DFT results

orthorhombic Ba₃Rh₂Ga₉ [Immm] was studied in r2SCAN meta-GGA, where its width of the hyperbolic region equals 0.00 eV and its mean interband ε″ (800–2500 nm) equals 33. Within r2SCAN+U, CuCoV2O7 [P1] is found to have an elastic constant C45 of 3.6 GPa, an elastic constant C46 of 9.5 GPa and an elastic constant C56 of -4.3 GPa. hexagonal Ti₆NiTe₂ [P6̄2m] was studied in r2SCAN meta-GGA, where its imaginary dielectric function ε2 (interband only) at 3 eV equals 19 and its imaginary dielectric function ε2 (interband only) at 5 eV equals 9.2. Within r2SCAN+rVV10, CsKPdTe2 [Imm2] is found to have a closest Pd–Te contact distance of 2.66 Å, a closest K–Te contact distance of 3.61 Å and a closest Cs–Te contact distance of 3.71 Å. monoclinic CsRbKH₃ [P2₁/m] was studied in r2SCAN+rVV10, where its energy above the convex hull equals 21 meV per atom, its cohesive energy (E_coh) equals 1.86 eV/atom and its theoretical density equals 2.71 g/cm³. cubic Y₆ScTe₈ [Fm3̄m] was studied in r2SCAN+rVV10, where its optical dielectric constant (real part, 633 nm) equals 2.0 and its imaginary dielectric function ε2(633 nm) equals 2.5. Within r2SCAN+rVV10, trigonal SrZn₂Bi₂ [P3̄m1] is found to have a formation enthalpy of -0.40 eV/atom. Experiment gives Ca4Al6O12(SO4) (cubic) a density of 2.61 g/cm³. Within r2SCAN meta-GGA, cubic calcium sulfoaluminate is found to have a shear modulus G of 28.4 GPa, a Young modulus of 77.3 GPa, a negative ratio of transverse to axial strain of 0.36, a theoretical density of 2.70 g/cm³, a bulk modulus of 93.7 GPa and a universal elastic anisotropy (AU) of 1.1. Within r2SCAN meta-GGA, monoclinic Ni₄Rh₂Pt₃ [C2/m] is found to have an average Bader volume of Ni of 10.4 Å3, an average Bader volume of Rh of 13.7 Å3 and an average Bader volume of Pt of 16.4 Å3. Within r2SCAN+rVV10, RbCeBeSe3 [P21/m] is found to have a μ0M of 0.065 T. Within r2SCAN meta-GGA, MgIrF6 [R-3] is found to have an elastic constant C11 of 59.7 GPa, an elastic constant C12 of -2.7 GPa, an elastic constant C13 of 30.4 GPa, an elastic constant C33 of 89.0 GPa, an elastic constant C44 of 48.0 GPa and an elastic constant C14 of -22.4 GPa. Within r2SCAN+U, CuMnTeO6 [P42nm] is found to have a size of the spin moment per copper atom with spin-orbit interaction included of 0.85 μB, a size of the spin moment per manganese atom with spin-orbit interaction included of 2.99 μB and a spin contribution to the total magnetic moment with SOC of 2.00 μB per formula unit. tetragonal CsBrO₄ (cesium perbromate) [I4₁/amd] was studied in r2SCAN meta-GGA, where its formation enthalpy equals -0.44 eV/atom. AgPaSe3 [C2/m] was studied in r2SCAN+rVV10 shifted to the HSE06 gap, where its long-wavelength refractive index equals 2.99, its high-frequency dielectric constant equals 8.94, its real part of the complex refractive index at 589 nm equals 3.72, its Δn(λ → ∞) equals 0.169, its optical anisotropy Δn (589 nm) equals 0.324 and its optical absorption edge at 1 μm⁻¹ (direct transitions only) equals 1.79 eV. Within r2SCAN+rVV10, monoclinic TlSbSe₂ [P2₁/m] is found to have a B/G of 2.16, a longitudinal sound velocity of 2.69 km s⁻¹, a transverse speed of sound of 1.44 km s⁻¹, a mean sound speed of 1.61 km s⁻¹, a Debye temperature (ΘD) of 158 K and a κph,min of 0.34 W/m-K. tetragonal LiBiPd₂O₄ [P4/nmm] was studied in r2SCAN meta-GGA, where its energy spacing of the two uppermost valence bands equals 0.64 eV. monoclinic Ba₆Zn₇F₂₆ [C2/m] was studied in r2SCAN meta-GGA, where its DOS effective mass md* of the conduction band equals 0.54 m_e, its conduction-band effective DOS at 300 K equals 1e+19 cm^-3, its E_CB2 − E_CB1 equals 1.27 eV, its effective mass of holes equals 8.1 m_e, its valence-band density-of-states effective mass equals 8.5 m_e and its hole effective density of states (Nv) at 300 K equals 6.2e+20 cm^-3. monoclinic Zn₂Sn₂As₃P [C2] was studied in r2SCAN+rVV10, where its B/G equals 1.80, its longitudinal sound velocity equals 4.69 km s⁻¹, its transverse speed of sound equals 2.65 km s⁻¹, its mean sound speed equals 2.95 km s⁻¹, its Debye temperature (ΘD) equals 303 K and its κph,min equals 0.66 W/m-K. Within r2SCAN meta-GGA, tetragonal LiEu₂ [I4/mmm] is found to have an electronic DOS at the Fermi energy of 1.12 per eV per atom. Within r2SCAN meta-GGA, rhombohedral CdGaPS [R3m] is found to have a Vzz at the Cd nucleus of -8.88 ×10²¹ V/m², an EFG asymmetry parameter η at the Cd site of 0.00, a Vzz at the Ga nucleus of 4.30 ×10²¹ V/m², an EFG asymmetry parameter η at the Ga site of 0.00, a Ga quadrupolar coupling constant CQ (absolute value) of 17.8 MHz and a max. NQR freq. (Ga) of 8.89 MHz. Within r2SCAN+rVV10, tetragonal AgCuInGaTe₄ [I4̄] is found to have a shear modulus G of 19.6 GPa, a Young modulus of 52.1 GPa, a negative ratio of transverse to axial strain of 0.33, a theoretical density of 6.00 g/cm³, a bulk modulus of 50.8 GPa and a universal elastic anisotropy (AU) of 0.82. triclinic Pd₃CuAg [P1̄] was studied in r2SCAN meta-GGA, where its Pd 4d contribution to N(EF) in states per eV per Pd atom equals 1.18, its Cu 3d contribution to N(EF) in states per eV per Cu atom equals 0.30 and its Ag 4d contribution to N(EF) in states per eV per Ag atom equals 0.11. monoclinic WAl₃ [C2/m] was studied in r2SCAN meta-GGA, where its CIELAB lightness L* equals 76, its CIELAB a* equals -1, its CIELAB b* equals -1 and its CIELAB chroma equals 2. Within r2SCAN meta-GGA, cubic Ti₆In₂H [Fm3̄m] is found to have a volume of 16.1 Å^3/atom. monoclinic CaRhF₅ [C2/c] was studied in r2SCAN meta-GGA, where its rhodium 4d occupation number per atom equals 7.0, its normalized first moment of the occupied Rh 4d projected density of states about the VBM equals -2.09 eV, its fluorine 2p occupation number per atom equals 5.6 and its normalized first moment of the occupied F 2p projected density of states about the VBM equals -4.40 eV. tetragonal CaMgZn [P4/nmm] was studied in r2SCAN meta-GGA, where its electronic DOS at the Fermi energy equals 0.56 per eV per atom. Within r2SCAN meta-GGA, hexagonal ZrRh₂ [P6₃/mmc] is found to have an incompressibility of 204 GPa. Within r2SCAN meta-GGA, LiRuTeO6 [P42nm] is found to have a formation enthalpy of -1.26 eV/atom. Sr2Pd5Sn3 [Ibam] was studied in r2SCAN meta-GGA, where its volume equals 22.4 Å^3/atom. CaNbRu [P4/nmm] was studied in r2SCAN meta-GGA, where its niobium 4d occupation number per atom equals 4.3, its EF-referenced center of mass of the occupied Nb 4d partial DOS equals -2.48 eV, its ruthenium 4d occupation number per atom equals 7.5 and its EF-referenced center of mass of the occupied Ru 4d partial DOS equals -2.51 eV. tetragonal Mn₂Pt₉Bi [P4/mmm] was studied in r2SCAN meta-GGA, where its magnetization M equals 0.84 μ_B/atom. Within r2SCAN meta-GGA, CeNi4B [P6/mmm] is found to have a shear modulus G of 77.7 GPa, a Young modulus of 202 GPa, a negative ratio of transverse to axial strain of 0.30, a theoretical density of 8.64 g/cm³, a bulk modulus of 169 GPa and a universal elastic anisotropy (AU) of 0.02.